Calculated properties

According to r²SCAN + T-matrix and Boltzmann transport, a substitutional lead impurity at the zinc site (PbZn) in zincite (ZnO) (defect conc. 1E20/cm³, charge 0) (remark: this method missed its lab check; the longest shear waves are probably too slow) has a mode-averaged phonon-defect scattering rate at ν = 0.5 THz of 0.20 ns⁻¹ and a mode-averaged phonon-defect scattering rate at ν = 1 THz of 13 ns⁻¹.
According to HSE06, La on Hf's site next to a vacancy of O in HfZrO4 (space group Pc) (an ordered alloy, in its lowest form at each charge) (remark: not checked against measurements) has a shift of the defect formation energy on -1.5% hydrostatic volume change, q = +1, Fermi level pinned at the valence band maximum of 176 meV, a shift of the defect formation energy on +1.5% hydrostatic volume change, q = +1, Fermi level pinned at the valence band maximum of -186 meV, a formation enthalpy change of the defect in charge state +1 with -2% equibiaxial strain in the (001) plane, Fermi energy at the valence-band edge of 222 meV, a formation enthalpy change of the defect in charge state +1 with +2% equibiaxial strain in the (001) plane, Fermi energy at the valence-band edge of -284 meV, a ΔEf (q = +1, EF = E_VBM) at -1% strain under uniaxial stress along [100] of 79 meV and a ΔEf (q = +1, EF = E_VBM) at +1% strain under uniaxial stress along [100] of -82 meV.
At the r²SCAN ΔSCF on HSE06 geometries level, a Si atom (bonded to 1 H at 1.49 Å and 3 Si at 2.27 to 2.36 Å; bonded to the added H; 2.0 Å into the Si from the interface) at a Si vacancy with added H (charge +1; 3.1 Å into the Si from the interface) in a stack of SiO2-covered Si(001) (model #3) (remark: atoms' shifts narrowly missed their lab check; one small model of the interface; atoms move off their sites; the frozen core made Si's shifts 12% too large in test molecules) shows a ΔBE (Si 2p, same atom, with defect minus without) of 0.23 eV.
According to r²SCAN on HSE06 geometries, the fluorine–gallium complex (FC–GaSi) in 4H-SiC (4H polytype, charge +1, spin 1/2, on the hexagonal site of Si and the quasi-cubic site of C, about C1 symmetry, nucleus: Si with 4 C at 1.84 to 1.90 Å, 3.14 Å from the atom with the most spin) (remark: this charge is never the stable one) has an integrated spin magnetization in the atom's Voronoi volume of 0.015 electrons.
According to r²SCAN ΔSCF, Cu on Ga's site in wurtzite GaN (space group P63mc) (charge -2, atom: N with 3 Ga at 1.88 Å and 1 Cu at 2.08 Å, 2.1 Å from the defect) (remark: such values missed their lab check) has a N 1s core-level shift (CLS) referenced to the ideal bulk crystal of -1.59 eV, an initial-state contribution to the N 1s core-level shift relative to the perfect crystal of -1.56 eV and a final-state contribution to the N 1s core-level shift relative to the perfect crystal of -0.03 eV.
According to r²SCAN+rVV10, Mo on Al's site near the interface of amorphous Al2O3 on monolayer MoS2 (2.0 Å into the amorphous Al2O3 from interface 1, at a site bonded to 4 O, Fermi level at the VBM of monolayer MoS2, against bcc Mo and fcc Al) (remark: one site in one model; includes a wider rearrangement of the stack; the defect moves or rebonds away from this site; not checked against measurements) has a formation energy of the defect with charge q = +2 of 1.06 eV.
According to rev-vdW-DF2, the band of the antisymmetric Al-O stretch of O bonded to three Al and Hf (mixed with the symmetric Hf-O stretch of O bonded to three Al and Hf; Al-O stretch of O bonded to three Al and Hf; one mode per cell) at the reacting site after the step HfCl4 → HfCl3* + Cl* on adsorbate-free α-Al2O3(0001) (A_cell = 1.4 nm²) (remark: such values missed their lab check in r2SCAN+rVV10; other bonds also changed, which the equation doesn't show; the product may have lower forms) has a harmonic frequency ω of 777 cm-1.
According to r2SCAN, rhodium diffusing interstitially in trigonal Nb2N (space group P-31m, #162) (remark: not checked against measurements; a lower, disordered structure isn't counted) has an Em in the (001) plane of 0.76 eV, a migration barrier in all three dimensions of 1.81 eV and a formation energy of the highest transition state for Rh migration, referenced to bulk Rh of 5.89 eV.
According to harmonic transition-state theory on r²SCAN+rVV10//rev-vdW-DF2, the reaction Si2H6* → 2 SiH3* on Rh(111) precovered with 1.3 hfac per nm² (1.57 nm² cell, hfac: hexafluoroacetylacetonate) (remark: the same calculation in rev-vdW-DF2 missed its lab check on clean surfaces' barriers; the path may rise further; only an estimate, as no saddle converged; the slab's lower magnetic state isn't used; further bonds break past the saddle) has a 300 °C reverse rate constant per site at unit coverages, log10(k/s⁻¹) of -35.4 and a log10 of the unblocked reaction probability per gas-surface encounter at 300 °C (no blocking by the layer) of -2.5.
At the HSE06 level, the gallium–vacancy complex (GaMg–VO) in rock-salt MgO (lowest-energy structure taken separately for each charge) (remark: not checked against measurements) shows a shift of the defect formation energy on -1.5% hydrostatic volume change, q = +1, Fermi level pinned at the valence band maximum of 17 meV, a shift of the defect formation energy on +1.5% hydrostatic volume change, q = +1, Fermi level pinned at the valence band maximum of -21 meV, a formation energy shift for q = +1 at EF = EV under -2% in-plane biaxial strain on (001), energetically preferred orientation of 26 meV, a formation energy shift for q = +1 at EF = EV under +2% in-plane biaxial strain on (001), energetically preferred orientation of -110 meV, a strain-induced shift in formation energy for the lowest-energy defect orientation, uniaxial stress along [110], -1% strain, q = +1, EF = E_VBM of 29 meV and a strain-induced shift in formation energy for the lowest-energy defect orientation, uniaxial stress along [110], +1% strain, q = +1, EF = E_VBM of 16 meV.
According to HSE06, interstitial O near the interface of amorphous Al2O3 on β-Ga2O3(-201) (0.7 Å into the β-Ga2O3 from interface 1, bonded to 1 Al + 1 Ga + 1 O at charge +1, bonded to 3 Al at charge -2, Fermi level at the VBM of β-Ga2O3, against O2 molecules) (remark: one site in one model; the defect moves or rebonds away from this site; its depth differs with its charge; not checked against measurements) has a formation energy of the defect with charge q = -1 of 5.22 eV and a formation energy of the defect with charge q = -2 of 8.07 eV.
According to LAK on r²SCAN geometries, an O atom (bonded to 2 In and 1 Ga; 3.83 Å from the defect) at an O vacancy (charge +2; the missing O was bonded to 2 In and 1 Ga; nearest metals Ga at 2.1 Å, In at 2.3 Å, In at 2.4 Å, In at 3.4 Å and In at 3.6 Å) in amorphous indium-gallium oxide (2:1 In:Ga) (remark: such values missed their lab check; a learned potential made the glass) has a ¹⁷O NMR quadrupolar coupling parameter C_Q of 4.11 MHz.
According to harmonic transition-state theory on RPBE//rev-vdW-DF2, the reaction MoF5* → MoF4* + F* on Si-terminated Mo3Si(110) precovered with 14.8 H per nm² (1.35 nm² cell) (remark: the layer rearranges into a higher form than its reference, and a lower one may exist; it may split as it lands; may be too fast, as any rise to the separated fragments isn't counted; further bonds break past the saddle) has a 200 °C forward rate constant, log10(k/s⁻¹) of 10.0, a 300 °C forward rate constant, log10(k/s⁻¹) of 10.5 and a 400 °C forward rate constant, log10(k/s⁻¹) of 10.9.
At the LC-ωPBE-D3(BJ)/SMD//B3LYP-D4 level, H3PO4 cleavage of the Si-O bond in Si(C6H5)(OH)2-OSiH3, a cluster model of a low-k film or silane monolayer, in aqueous solution (1 M etchant, 3 more waters treated explicitly, associative channel) (remark: this method missed its lab check) shows a ΔG of the reactant complex vs. separated reactants (25 °C) of 14.6 kJ mol⁻¹, a ΔG(INT1, adduct) at 25 °C relative to separated reactants of 51.0 kJ mol⁻¹, a free energy of the hydrogen-transfer transition state TS2 with respect to the isolated reactants at 25 °C of 60.0 kJ mol⁻¹, a relative Gibbs energy of the adduct INT2 (25 °C, separated reactants as zero) of 55.6 kJ mol⁻¹, a Gibbs free energy of TS3 (Si-O bond cleavage) relative to the separated reactants at 25 °C of 64.2 kJ mol⁻¹ and a Gibbs free energy of the product complex relative to the separated reactants at 25 °C of 19.0 kJ mol⁻¹.
At the PBEsol level, orthorhombic Nb3B4 (space group Immm, #71) (remark: not checked against measurements) shows a total Fermi surface area, summed over both spins of 29.8 Å⁻², a mean Fermi velocity vF of 7.09 ×10⁵ m/s and a density of states at the Fermi level of 0.287 states/(eV atom).
According to HSE06, interstitial C near the interface between nitrided SiO2 and the polar faces of 4H-SiC (1.2 Å into the amorphous SiO2 from interface 1, the Si face, (0001), of 4H-SiC against nitrided SiO2, bonded to 1 C + 1 H at charge +2, bonded to 1 C + 1 H + 2 Si at charge -2) (remark: one site in one model; the defect moves or rebonds away from this site; this method missed its lab check; includes rebonding) has a total mass-weighted displacement, 0/-2 of 11.6 amu^½ Å.